First-principles data

alpha-Al2O3, P(O) defect, total magnetic moment 1 μB for q = +2 and 0 μB for q = +1, metastable configuration at q = +1 by HISS (remark: one charge is never the lowest (negative U); from an extrapolated curve; such barriers missed their lab check, and real ones can be far lower) => classical hole-capture energy barrier from the crossing of the configuration-coordinate curves, initial charge +1 0.84 eV
a shorted capacitor of wurtzite AlN (0001) between SrO-ended SrMoO3(001) electrodes, 8 cation planes thick, cubic perovskite SrMoO3 strained to fit the film, single domain, at the interface that the polarization points away from by r2SCAN+rVV10 (remark: not checked against measurements; an electrode reconstructed; an interface reacted) => interlayer spacing between the last cation layer of the film and the first electrode layer 2.74 Å, buckling of the first electrode layer 3.00 Å, net charge of the nearer electrode half by Bader partitioning, normalised to interface area 3.04 e/nm², Bader atomic charge averaged over the film's outermost N atoms -2.18 e, maximum vertical offset Δz of the film's N from its outermost cations (positive toward the electrode) 3.23 Å
low quartz (SiO2), F(i) defect, charge 0, spin 1/2, about C1 symmetry, nucleus: Si with 4 O at 1.60 to 1.68 Å, 1.68 Å from the atom with the most spin by DFT-HSE06 (remark: the isotropic part lacks core polarization) => ²⁹Si isotropic hf coupling (A_xx + A_yy + A_zz)/3 30.4 MHz, ²⁹Si anisotropic HFCC A_aniso (A∥ = A_iso + 2A_aniso) -0.63 MHz
amorphous InGaZnO4 generated with a cooling rate of 3 K/ps, O atom (neighbours Ga at 1.82 Å (which has 4 O), Ga at 1.87 Å (3 O), In at 2.08 Å (5 O); 2.58 Å from the defect) at an O vacancy holding one H (charge -1; as H on metal; the missing O was bonded to 1 In and 2 Ga; nearest metals Ga at 1.6 Å, In at 1.6 Å, Ga at 2.2 Å, In at 3.1 Å and Ga at 3.6 Å) by HSE06 ΔSCF on r2SCAN geometries (remark: not checked against measurements; a learned potential made the glass; metals trap two of the electrons, and in HSE06 such forms are almost never as stable as charge +1; without the cell's charged background, about 0.2 eV higher per unit of positive charge) => O 1s BE shift vs. mean O BE of the defect-free film 0.04 eV
orthorhombic HfO2 (Pca21), N(i) migration, path: the lowest for long-range travel along one line, charge -3 by DFT-r2SCAN (remark: depends on the cell's size; a rival form or path lies close; not checked against measurements) => migration volume (positive if pressure raises the barrier) -2.6 Å^3, dE_m/dε for in-plane biaxial strain, (001) plane (ε > 0 in tension) 144 meV/%, strain derivative of the migration barrier for uniaxial stress along [100] (tensile strain positive) 71 meV/%
clean (100) surface of silicon with p(2×2) ordering of buckled dimers, Zr atom (bonded to 3 N and 5 C, and to Si of the surface) of intact adsorbed ZrCp(NMe2)3, θ = 0.85 nm⁻² by PBEsol ΔSCF on r2SCAN+rVV10 geometries (remark: its lab check passed, but had no case like this; partly dissociated, with a bond stretched by over 18%; its calibration, in a metal, may not carry over; less sure, as electrons probably drifted into a level that the hole pulls down; less sure for a transition metal in a compound) => Zr 3d5/2 core ionization energy (relative to the vacuum level of the surface with no adsorbate, calibrated using one experimental peak) 185.95 eV
β-Si3N4, V(N)-P(Si) pair, q = -1, S = 1/2, 3-fold coordinated N site with a mean Si–N distance of 1.74 Å, approximate C1 symmetry by DD-PBE0 on HSE06 geometries (remark: this charge is never the stable one) => total nitrogen spin population 0.29 electrons, total phosphorus spin population 0.22 electrons, total silicon spin population 0.49 electrons
monoclinic (P21/c) HfO2 with La on 6.25% of the cation sites and compensating vacancies on 1.56% of the O sites, clamped to the polar phase's (111) plane at +1% biaxial strain, in its own lowest orientation, one quasi-random Hf30La2O63 cell by DFT-PBEsol (remark: not checked against measurements) => computed E_g (counting any defect levels) 3.6 eV
CH2C(CH2)CH2O(ads) on Ru(10-15) by rev-vdW-DF2 => closest C(ads)–Ru(surf) contact 2.12 Å, closest O(ads)–Ru(surf) contact 1.92 Å, longest carbon-carbon bond length in the adsorbate 1.52 Å, C-O bond length of the adsorbed species 1.42 Å
monoclinic (P21/c) HfO2 with Y on 6.25% of the cation sites, Ti on 3.12% of the cation sites and compensating vacancies on 1.56% of the O sites, stress-free, one quasi-random Hf29Y2TiO63 cell by r2SCAN+rVV10 => monoclinic angle β 99.2 deg, volume/cation 34.53 Å^3
WC-type NbN (P-6m2), relaxed using the r2SCAN functional by r2SCAN + SOC => ballistic conductance per unit area across the (0001) plane 0.0650 ×10¹⁵ S/m², ballistic conductance per unit area across the (10-10) plane 0.0845 ×10¹⁵ S/m², ballistic conductance per unit area across the (11-20) plane 0.0846 ×10¹⁵ S/m², ballistic conductance per unit area across the (10-11) plane 0.0792 ×10¹⁵ S/m²
Si(100)-(2×1), with one Cl on each dimer atom versus methylated amorphous SiO2 (a model of SiOCH), with 2.8 Si-CH3 and 1.4 OH per nm², initial uptake of tricarbonyl(2,3-dimethylbutadiene)ruthenium with no inhibitor, precursor gas at 10 Pa by transition-state theory on rev-vdW-DF2//r2SCAN+rVV10 (no better than guessing on published processes) (remark: this method missed its lab check on sticking probabilities; first steps on ideal surfaces, not a film's selectivity; one patch of a glass that a learned potential made; the slab may have a lower form; this approach missed its lab check on selectivity; uptake on Cl-terminated Si may be too low; uptake on SiOCH may be too low) => log10 of the uptake rate on chlorine-terminated silicon relative to SiOCH at 150 °C -6.5